| compound | functional | CBO (Mg₀.₂₅Cd₀.₁₂₅Zn₀.₆₂₅O relative to ZnO) [eV] | calculated E_g(ZnO) [eV] | calculated E_g(Mg₀.₂₅Cd₀.₁₂₅Zn₀.₆₂₅O) [eV] |
|---|---|---|---|---|
| zinc oxide–Mg₀.₂₅Cd₀.₁₂₅Zn₀.₆₂₅O heterointerface, strained to ZnO (101̄0) | HSE06 + SOC | 0.0135 | 2.47 | 2.72 |